Relaxed structures from a DFT study of interstitial H near the interface of HfO2 on Ga-terminated GaAs(001)

They can include metastable forms and reference structures, such as a clean host or a free molecule. Learned potentials proposed many of the starting structures, and made any amorphous part.

A periodic cell (As40Ga48H3Hf38O87, charge -1), relaxed in HSE06:
216
Lattice="11.3358 0 0 0 11.3358 0 0.2078 -0.655 27.7449" pbc="T T T"
Ga 8.309 0.377 0.236
Ga 5.514 8.319 0.241
Ga 3.371 10.866 0.218
Ga 5.91 2.69 0.442
Ga 11.061 3.06 0.381
Ga 2.509 5.535 0.459
Ga 0.409 8.166 0.576
Ga 8.691 5.586 0.773
As 7.208 9.782 1.514
As 4.335 1.3 1.658
As 9.944 1.377 1.749
As 4.21 6.874 1.735
As 1.661 9.843 1.754
As 1.35 4.058 1.905
As 7.155 4.157 1.938
As 10.131 7.046 2.009
Ga 5.817 11.192 3.038
Ga 0.177 -0.016 3.136
Ga 2.861 2.604 3.214
Ga 5.7 5.607 3.232
Ga 2.903 8.342 3.215
Ga 8.589 8.528 3.175
Ga 8.595 2.726 3.289
Ga 0.107 5.553 3.397
As 4.415 9.773 4.471
As 7.159 1.261 4.598
As 4.297 4.126 4.575
As 7.185 7.025 4.581
As 10.049 9.9 4.562
As 1.619 1.15 4.707
As 9.998 4.118 4.718
As 1.547 6.986 4.726
Ga 8.625 -0.085 6.037
Ga 0.163 2.645 5.978
Ga 5.768 2.752 5.982
Ga 8.559 5.582 6.037
Ga 0.053 8.432 6.024
Ga 5.752 8.431 6.014
Ga 2.961 5.534 6.088
Ga 3.342 10.796 6.421
As 4.377 1.407 7.445
As 1.49 4.122 7.43
As 9.98 7.003 7.431
H 4.304 9.828 7.368
As 7.186 9.838 7.42
As 10.021 1.345 7.465
As 7.16 4.159 7.468
As 4.364 6.989 7.465
As 1.403 9.798 7.523
Ga 5.751 -0.071 8.822
Ga 2.947 2.774 8.843
Ga 0.077 5.561 8.805
Ga 8.566 8.422 8.835
Ga 11.374 -0.077 8.923
Ga 8.6 2.74 8.89
Ga 5.754 5.586 8.9
Ga 2.915 8.412 8.875
As 1.57 1.343 10.256
As 7.178 1.3 10.299
As 4.333 4.16 10.31
As 10.023 4.194 10.289
As 1.5 6.902 10.256
As 7.175 7.038 10.306
As 9.92 9.822 10.3
As 4.365 9.854 10.282
Ga 0.209 2.807 11.635
Ga 11.352 8.314 11.569
Ga 2.973 -0.058 11.7
Ga 5.782 2.745 11.685
Ga 8.608 5.631 11.701
Ga 5.763 8.472 11.738
Ga 8.478 -0.157 11.789
Ga 2.883 5.521 11.75
As 10.096 1.355 12.902
As 1.501 9.707 12.861
As 7.179 4.233 13.118
As 4.337 7.003 13.053
As 4.384 1.392 13.169
As 9.963 7.027 13.176
As 1.512 4.118 13.276
As 7.053 9.806 13.351
Ga 11.159 10.883 14.067
Ga 8.607 2.648 14.252
Ga 2.784 8.301 14.386
Ga 5.581 5.5 14.486
Ga 0.27 5.85 14.515
Ga 3.271 3 14.65
Ga 6.011 0.342 14.674
Ga 8.687 8.508 14.703
O 7.593 1.282 14.915
O 9.808 9.959 14.96
O 1.649 6.981 15.089
O 4.298 4.402 15.318
H 3.351 9.271 15.457
O 0.555 -0.12 15.736
O 9.04 2.985 16.053
O 3.12 2.038 16.177
O 5.948 6.093 16.201
O 11.086 5.452 16.277
O 8.225 7.807 16.388
O 5.824 0.846 16.477
O 10.917 8.13 16.504
O 5.502 9.113 16.843
Hf 1.654 0.928 17.02
Hf 7.825 1.464 17.015
Hf 10.475 10.193 16.952
O 0.77 2.777 17.138
Hf 1.429 7.024 17.147
O 3.316 -0.211 17.17
O 8.76 -0.179 17.211
O 3.492 7.265 17.189
Hf 10.405 3.834 17.288
Hf 4.236 5.256 17.267
Hf 6.402 7.572 17.516
O 2.207 5.145 17.633
O 1.708 8.987 17.799
Hf 9.736 7.333 17.892
Hf 3.804 9.333 17.881
Hf 4.548 1.38 17.951
O 11.373 0.292 18.188
O 4.073 3.473 18.271
O 9.264 5.315 18.314
O 6.543 1.964 18.637
O 9.158 2.342 18.574
O 5.353 6.051 18.727
O 10.303 9.162 18.741
Hf 1.988 3.552 18.851
O 0.213 6.946 18.867
O 7.921 7.796 18.919
O 2.481 1.53 18.956
O 4.907 -0.185 19.172
O 11.261 3.853 19.195
O 5.028 8.44 19.364
Hf 0.882 8.96 19.669
Hf 10.589 1.137 19.849
O 2.538 7.319 20.07
O 2.715 10.064 20.055
Hf 9.618 4.7 20.198
Hf 7.655 2.119 20.299
O 8.83 0.453 20.434
Hf 4.516 6.741 20.544
O 2.282 4.586 20.582
O 0.217 10.742 20.669
O 7.711 4.108 20.844
Hf 4.868 9.974 20.801
Hf 7.919 8.038 20.863
O 0.794 1.871 21.051
O 9.731 2.746 21.086
O 9.259 6.526 21.111
Hf 2.29 0.42 21.153
O 5.033 4.745 21.315
O 6.772 9.688 21.291
O 6.443 6.789 21.359
O 11.149 5.085 21.541
Hf 1.445 6.386 21.497
O 0.452 8.176 21.52
O 9.243 9.385 21.635
O 3.484 2.173 21.719
O 6.737 1.155 21.801
O 4.385 8.332 21.961
O 4.144 -0.079 22.137
Hf 3.395 4.058 22.239
Hf 8.07 -0.384 22.272
Hf 11.265 3.129 22.449
Hf 6.678 4.951 22.441
O 3.225 6.209 22.435
Hf 11.064 9.85 22.631
O 1.613 10.737 22.758
Hf 10.032 6.308 23.101
O 9.892 0.17 23.17
O 1.636 3.885 23.226
O 7.972 6.26 23.343
Hf 4.709 1.459 23.394
O 9.907 4.24 23.54
O 0.682 6.43 23.526
O 6.356 3.04 23.573
O 10.107 8.319 23.74
Hf 4.147 7.635 23.859
O 0.332 1.971 24.019
O 5.567 5.625 24.058
O 7.628 10.269 24.076
O 3.905 3.403 24.198
O 4.345 9.766 24.42
O 2.98 1.103 24.496
O 2.297 8.293 24.547
O 6.022 7.989 24.584
Hf 2.413 10.379 24.708
O 5.884 0.713 24.849
O 11.501 10.226 24.78
Hf 10.555 0.71 25.149
Hf 1.917 2.914 25.084
O 3.342 6.128 25.228
O 9.136 2.155 25.297
Hf 7.123 2.349 25.34
O 9.626 6.271 25.281
Hf 7.394 6.524 25.298
Hf 6.151 9.852 25.295
Hf 1.393 6.561 25.423
O 7.761 4.386 25.513
Hf 9.85 4.239 25.57
O 0.609 4.565 25.571
Hf 9.899 8.794 25.636
Hf 4.744 4.699 25.698
O 7.994 8.342 26.111
O 0.508 1.8 26.454
O 9.568 10.676 26.46
O 5.726 3.071 26.643
O 3.084 3.874 26.648
O 11.42 7.907 26.55
O 2.494 10.631 26.615
O 5.854 6.231 26.696
O 7.312 0.944 27.207
O 5.083 9.263 27.168
H 8.243 5.916 27.476
O 1.763 6.294 27.514
O 10.03 3.736 27.571

A periodic cell (As80Ga96H5Hf76O174, charge +1), relaxed in HSE06:
431
Lattice="11.3358 11.3358 0 -11.3358 11.3358 0 0.2078 -0.655 27.7449" pbc="T T T"
Ga -5.809 8.306 0.213
Ga 5.515 8.312 0.222
Ga -7.957 10.857 0.195
Ga 3.371 10.864 0.199
Ga -3.008 11.706 0.216
Ga 8.305 11.692 0.231
Ga -0.268 3.049 0.365
Ga 2.522 5.539 0.449
Ga -5.409 14.025 0.426
Ga 5.917 14.016 0.428
Ga -0.271 14.39 0.361
Ga 2.51 16.859 0.43
Ga 0.414 8.158 0.569
Ga 0.403 19.488 0.567
Ga -2.642 5.573 0.766
Ga -2.647 16.915 0.762
As -4.08 9.753 1.48
As 7.188 9.776 1.532
As -1.398 1.373 1.749
As 4.211 6.89 1.745
As -6.976 12.615 1.652
As 4.35 12.62 1.656
As -1.396 12.716 1.749
As 4.229 18.179 1.71
As -9.658 9.825 1.756
As 1.68 9.825 1.757
As -4.172 4.142 1.936
As 1.355 4.06 1.898
As 1.346 15.405 1.896
As -4.178 15.489 1.941
As -1.193 7.028 2.005
As -1.208 18.376 2.01
Ga -5.422 11.202 2.969
Ga -11.232 11.229 3.077
Ga 5.802 11.174 3.071
Ga 0.133 11.253 3.073
Ga 2.923 13.997 3.148
Ga -5.632 5.585 3.222
Ga 5.703 5.616 3.214
Ga 2.917 8.347 3.244
Ga -2.719 8.521 3.164
Ga 8.579 8.524 3.161
Ga -8.384 14.014 3.153
Ga 2.879 19.596 3.167
Ga -2.746 2.712 3.292
Ga -2.738 14.065 3.288
Ga 0.118 5.55 3.396
Ga 0.101 16.887 3.391
As -6.748 9.599 4.341
As 1.448 1.339 4.566
As -4.15 7.024 4.564
As 7.166 7.042 4.576
As 4.365 9.812 4.569
As -1.281 9.886 4.581
As 10.025 9.888 4.585
As -4.172 12.592 4.599
As 1.501 12.623 4.582
As 7.152 12.596 4.603
As -7.026 15.484 4.598
As 4.311 15.46 4.597
As -1.37 4.148 4.708
As 1.544 6.983 4.728
As -1.356 15.472 4.721
As 1.542 18.311 4.734
H -7.648 10.621 5.054
Ga 0.081 8.435 6.045
Ga 5.757 8.423 6.022
Ga 2.924 11.203 6.003
Ga -2.708 11.252 6.032
Ga 8.598 11.257 6.046
Ga 0.11 14.037 6.044
Ga -5.575 14.075 5.977
Ga 5.757 14.054 6.009
Ga -2.801 16.933 6.043
Ga 0.047 19.761 6.019
Ga 0.064 2.746 6.07
Ga -2.792 5.595 6.056
Ga 2.952 5.556 6.096
Ga -5.514 8.364 6.08
Ga 2.956 16.867 6.087
Ga -8.736 11.503 6.341
As -1.353 7.013 7.435
As -4.147 9.844 7.438
As 7.174 9.829 7.433
As 4.341 12.639 7.408
As -1.356 18.339 7.435
As -1.331 1.323 7.49
As 1.511 4.135 7.46
As -4.191 4.154 7.472
As -6.979 6.989 7.481
As 4.368 7 7.475
As -9.906 9.784 7.549
As 1.505 9.825 7.478
As -6.968 12.692 7.463
As -1.312 12.655 7.479
As -4.188 15.482 7.468
As 1.515 15.454 7.451
Ga 0.067 5.568 8.824
Ga 5.757 11.251 8.847
Ga 2.969 14.062 8.841
Ga 0.073 16.888 8.81
Ga -2.746 2.748 8.908
Ga 2.953 2.774 8.888
Ga -5.575 5.583 8.926
Ga 5.76 5.59 8.912
Ga -8.396 8.387 8.932
Ga -2.765 8.412 8.863
Ga 2.923 8.399 8.901
Ga 8.558 8.411 8.852
Ga -5.571 11.233 8.875
Ga 0.086 11.237 8.916
Ga -2.731 14.075 8.892
Ga 0.028 -0.082 8.973
As 1.562 1.343 10.276
As -1.318 4.193 10.298
As 4.338 4.171 10.321
As 1.492 6.918 10.255
As -4.158 7.032 10.318
As 7.177 7.028 10.315
As -6.973 9.844 10.305
As -1.401 9.828 10.287
As 4.365 9.843 10.285
As 9.903 9.816 10.312
As -4.166 12.647 10.294
As 7.16 12.643 10.296
As 1.571 12.673 10.262
As -1.315 15.524 10.292
As 4.328 15.484 10.298
As 1.486 18.244 10.255
Ga 0.01 8.325 11.585
Ga 0.207 14.137 11.643
Ga 0.006 19.656 11.589
Ga 0.198 2.81 11.657
Ga -2.731 5.623 11.721
Ga -8.375 11.28 11.723
Ga 2.969 11.274 11.708
Ga -5.563 14.081 11.707
Ga 5.767 14.082 11.704
Ga 2.886 16.852 11.746
Ga -2.729 16.956 11.715
Ga 2.881 5.534 11.758
Ga -5.562 8.457 11.763
Ga 5.766 8.463 11.751
Ga -2.854 11.176 11.784
Ga 8.46 11.181 11.799
As -1.251 1.349 12.903
As -9.833 9.702 12.869
As 1.508 9.704 12.867
As -1.245 12.685 12.898
As -7.004 6.995 13.05
As -4.162 4.225 13.123
As 4.335 7.005 13.056
As -4.158 15.562 13.124
As -1.375 7.027 13.177
As -6.959 12.719 13.178
As 4.374 12.717 13.176
As -1.377 18.357 13.18
As 1.511 4.128 13.273
As -4.276 9.809 13.348
As 1.511 15.458 13.267
As 7.048 9.806 13.355
Ga -0.175 10.881 14.072
Ga 11.156 10.881 14.075
Ga -2.735 2.64 14.263
Ga -2.73 13.974 14.259
Ga 2.788 8.302 14.402
Ga 2.79 19.632 14.399
Ga 5.58 5.499 14.492
Ga 0.269 5.858 14.525
Ga 5.579 16.833 14.492
Ga 0.271 17.188 14.522
Ga 3.264 3.003 14.657
Ga -2.643 8.506 14.712
Ga 8.688 8.506 14.713
Ga -5.327 11.672 14.687
Ga 6.004 11.675 14.689
Ga 3.265 14.337 14.654
O -3.74 12.605 14.912
O 7.594 12.604 14.915
O -1.528 9.959 14.955
O 9.805 9.958 14.957
O 1.652 6.983 15.089
O 1.651 18.318 15.088
O 4.294 4.403 15.312
O 4.292 15.739 15.312
H -7.963 9.285 15.439
H 3.366 9.288 15.448
O -10.783 11.217 15.736
O 0.553 11.218 15.734
O -2.298 2.979 16.055
O -2.295 14.314 16.051
O -5.392 6.096 16.197
O 5.946 6.095 16.199
O -8.219 13.37 16.171
O 3.116 13.372 16.172
O -0.252 5.448 16.275
O -0.25 16.782 16.272
O -3.113 7.805 16.384
O 8.222 7.806 16.386
O -0.42 8.127 16.5
O -5.513 12.184 16.478
O 5.821 12.187 16.481
O -0.421 19.464 16.502
O -5.837 9.117 16.845
O 5.5 9.118 16.845
Hf -0.862 10.191 16.957
Hf 10.473 10.192 16.959
Hf -9.683 12.26 17.025
Hf 1.654 12.261 17.023
Hf -3.51 12.795 17.021
Hf 7.824 12.795 17.024
O 0.773 2.776 17.137
O 0.771 14.112 17.138
Hf 1.432 7.025 17.154
O 3.495 7.269 17.187
O -8.017 11.124 17.169
O 3.319 11.126 17.169
O -2.579 11.15 17.21
O 8.757 11.15 17.213
Hf 1.429 18.361 17.153
O 3.491 18.606 17.185
Hf -0.93 3.828 17.29
Hf 4.236 5.257 17.269
Hf -0.931 15.165 17.289
Hf 4.234 16.594 17.268
Hf -4.937 7.575 17.516
Hf 6.398 7.576 17.519
O 2.208 5.146 17.633
O 2.207 16.483 17.633
O 1.709 8.99 17.798
O 1.707 20.326 17.799
Hf -1.599 7.329 17.89
Hf -7.533 9.337 17.891
Hf 3.804 9.339 17.891
Hf -1.602 18.667 17.893
Hf -6.788 12.715 17.957
Hf 4.546 12.716 17.96
O 0.035 0.291 18.19
O 0.036 11.626 18.188
O -2.068 5.312 18.313
O -7.263 14.807 18.268
O 4.072 14.809 18.269
O -2.069 16.65 18.311
O -2.179 2.338 18.577
O -4.792 13.295 18.639
O 6.543 13.293 18.644
O -2.178 13.676 18.572
O -5.984 6.054 18.724
O 5.353 6.051 18.726
O -1.032 9.159 18.741
O -1.033 20.496 18.744
Hf 1.989 3.55 18.849
Hf 1.987 14.886 18.847
O 0.215 6.946 18.866
O -3.413 7.796 18.913
O 7.922 7.799 18.915
O 0.213 18.282 18.867
O -8.853 12.864 18.957
O 2.483 12.864 18.956
O -0.074 3.847 19.196
O 4.905 11.148 19.176
O -6.43 11.152 19.177
O -0.076 15.186 19.195
O -6.301 8.441 19.367
O 5.037 8.439 19.367
Hf 0.881 8.959 19.668
Hf 0.881 20.296 19.67
Hf -0.745 12.474 19.849
Hf -0.747 1.136 19.853
O 2.543 7.314 20.067
O -8.618 10.061 20.055
O 2.718 10.059 20.054
O 2.542 18.654 20.068
Hf -1.714 4.697 20.196
Hf -1.715 16.037 20.195
Hf -3.682 13.456 20.3
Hf 7.654 13.453 20.304
O -2.506 11.791 20.435
O 8.829 11.789 20.442
Hf -6.817 6.743 20.542
Hf 4.519 6.741 20.542
O 2.281 4.58 20.584
O 2.279 15.919 20.581
O 0.221 10.741 20.669
O 0.221 22.076 20.673
O -3.622 4.107 20.841
Hf -6.462 9.973 20.804
Hf 4.872 9.971 20.805
O -3.622 15.445 20.841
Hf -3.41 8.041 20.855
Hf 7.923 8.043 20.858
O 0.797 1.867 21.056
O -1.603 2.745 21.09
O -2.073 6.526 21.109
Hf 2.293 11.752 21.15
O 0.797 13.205 21.052
O -1.603 14.083 21.086
O -2.076 17.864 21.11
Hf -9.044 11.752 21.153
O 5.035 4.746 21.313
O -4.56 9.686 21.297
O 6.774 9.687 21.303
O 5.035 16.083 21.309
O -4.888 6.791 21.356
O 6.448 6.791 21.358
O -0.184 5.083 21.544
Hf 1.451 6.384 21.494
O 0.456 8.172 21.521
O -0.185 16.423 21.542
Hf 1.45 17.722 21.495
O 0.453 19.509 21.523
O -2.087 9.387 21.631
O 9.247 9.388 21.637
O -7.846 13.503 21.722
O 3.492 13.504 21.715
O -4.6 12.49 21.806
O 6.733 12.49 21.813
O -6.947 8.331 21.964
O 4.388 8.329 21.964
O -7.193 11.25 22.145
O 4.143 11.251 22.141
Hf 3.397 4.055 22.234
Hf 3.396 15.391 22.227
Hf -3.261 10.953 22.265
Hf 8.073 10.952 22.276
Hf -0.065 3.127 22.449
Hf -4.653 4.959 22.426
O 3.227 6.205 22.437
Hf -0.066 14.466 22.443
Hf -4.652 16.296 22.429
O 3.228 17.542 22.436
Hf -0.267 9.845 22.625
Hf -0.269 21.182 22.63
O -9.72 10.735 22.764
O 1.616 10.736 22.76
Hf -1.298 6.306 23.093
Hf -1.301 17.646 23.094
O 1.642 3.88 23.232
O -1.438 11.507 23.166
O 9.898 11.507 23.173
O 1.642 15.219 23.228
O -3.354 6.255 23.341
O -3.356 17.595 23.346
Hf -6.62 12.788 23.388
Hf 4.72 12.79 23.382
O -1.422 4.24 23.545
O 0.686 6.426 23.53
O -1.424 15.578 23.542
O 0.685 17.764 23.529
O -4.972 14.384 23.574
O 6.367 14.386 23.577
O -1.229 8.313 23.735
O -1.229 19.651 23.74
Hf -7.179 7.632 23.856
Hf 4.156 7.631 23.857
O 0.336 1.972 24.028
O 0.337 13.309 24.019
O -5.76 5.632 24.055
O 5.576 5.631 24.058
O -3.689 10.266 24.078
O 7.649 10.264 24.089
O 3.911 3.399 24.199
O 3.914 14.735 24.191
O -6.983 9.766 24.433
O 4.353 9.767 24.427
O 2.307 8.289 24.55
O -8.348 12.434 24.504
O 2.988 12.436 24.496
O 2.307 19.625 24.549
O -5.304 7.991 24.583
O 6.03 7.991 24.59
Hf -8.917 10.376 24.703
Hf 2.419 10.377 24.7
O 0.166 10.216 24.777
O -5.437 12.049 24.847
O 5.898 12.05 24.845
O 0.165 21.553 24.784
Hf -0.779 0.701 25.14
Hf 1.925 2.907 25.081
Hf -0.777 12.039 25.13
Hf 1.926 14.24 25.072
O 3.349 6.119 25.233
O 3.35 17.454 25.234
O -2.193 2.153 25.308
O -1.707 6.275 25.289
Hf -3.934 6.524 25.286
Hf -5.166 9.855 25.285
Hf 6.162 9.857 25.29
O -2.193 13.489 25.302
Hf -4.202 13.691 25.321
Hf 7.133 13.689 25.326
O -1.708 17.61 25.291
Hf -3.937 17.86 25.294
Hf 1.403 6.557 25.415
Hf 1.402 17.894 25.413
O -3.566 4.39 25.526
O -3.568 15.726 25.525
Hf -1.476 4.24 25.566
O 0.617 4.561 25.584
Hf -1.43 8.783 25.63
Hf -1.475 15.577 25.563
O 0.617 15.9 25.582
Hf -1.437 20.12 25.635
Hf 4.752 4.69 25.684
Hf 4.754 16.023 25.677
O -3.34 8.343 26.119
O 7.994 8.339 26.132
O 0.52 1.786 26.459
O -1.752 10.669 26.461
O 9.578 10.665 26.477
O 0.515 13.128 26.453
O 0.09 7.903 26.556
O -8.857 10.621 26.624
O 2.48 10.627 26.617
O -5.597 14.397 26.644
O 5.737 14.399 26.645
O 3.098 15.194 26.646
O 0.088 19.239 26.556
O 3.101 3.868 26.661
O -5.472 6.226 26.695
O 5.857 6.227 26.704
O -6.243 9.261 27.186
O 5.086 9.266 27.181
O -4.02 12.26 27.22
O 7.312 12.258 27.219
H -3.102 5.92 27.504
O 1.776 6.296 27.521
H -3.108 17.26 27.502
O 1.779 17.636 27.523
O -1.297 3.727 27.58
O -1.303 15.068 27.577
